DFT results

We ran DFT-PBEsol on SrCuBiTe3 (P2_1/m) and found that its average nearest-neighbor distance at the 10-coordinate Sr site is 3.423 angstrom.